Within r2SCAN, mu-Nb6Co7 in R-3m is found to have a net spin moment of 0.62 μ_B/atom.